c-silicon, Ge_Si-C_i complex, charge -1, spin 1/2, about Cs symmetry, nucleus: C with 3 Si at 1.76 to 1.80 Å, part of the defect, 1.76 Å from the atom with the most spin
functional: HSE06
spin-up minus spin-down electron count in the atom's Voronoi cell: 0.014 electrons
site-projected net spin of s character (PAW sphere): 0.001 electrons
Np↑ − Np↓ in the atom's PAW sphere: 0.005 electrons

m-hafnium dioxide, Sn_Hf-V_O complex, charge -1, spin 1/2, on the O site with 3 Hf at a mean 2.08 Å, about C1 symmetry, nucleus: Hf with 6 O at 2.03 to 2.24 Å, 3.0 Å from the atom with the most spin
functional: HSE06
spin-up minus spin-down electron count in the atom's Voronoi cell: 0.128 electrons
site-projected net spin of s character (PAW sphere): 0.002 electrons
Np↑ − Np↓ in the atom's PAW sphere: 0.005 electrons
Nd↑ − Nd↓ in the atom's PAW sphere: 0.079 electrons

4H-SiC (space group P63mc), As on Si's site next to interstitial O, 4H polytype, charge 0, spin 1/2, on the quasi-cubic site of Si, about C1 symmetry, nucleus: C with 4 Si at 1.86 to 1.88 Å, 1.86 Å from the atom with the most spin
functional: HSE06
remark: this charge is never the stable one; probably depends on the cell's size
spin-up minus spin-down electron count in the atom's Voronoi cell: 0.026 electrons
site-projected net spin of s character (PAW sphere): 0.006 electrons
Np↑ − Np↓ in the atom's PAW sphere: -0.002 electrons

β-silicon nitride, point defect Ge_N, charge 0, spin 1/2, on the N site with 3 Si at a mean 1.73 Å, about C3h symmetry, nucleus: Si with 3 N at 1.71 to 1.73 Å and 1 Ge at 2.14 Å, 2.14 Å from the atom with the most spin, mean of 3 alike
functional: HSE06
remark: this charge is never the stable one
spin-up minus spin-down electron count in the atom's Voronoi cell: 0.030 electrons
site-projected net spin of s character (PAW sphere): -0.003 electrons
Np↑ − Np↓ in the atom's PAW sphere: -0.004 electrons
Nd↑ − Nd↓ in the atom's PAW sphere: 0.009 electrons

alpha-quartz silicon dioxide, point defect Ga_Si, charge +1, spin 1, about C1 symmetry, nucleus: Si with 4 O at 1.58 to 1.69 Å, 1.69 Å from the atom with the most spin, the lower in isotropic coupling's size of 2 such
functional: DD-PBE0 on HSE06 geometries
remark: HSE06, which gave the structure, may spread the hole too far
spin-up minus spin-down electron count in the atom's Voronoi cell: -0.014 electrons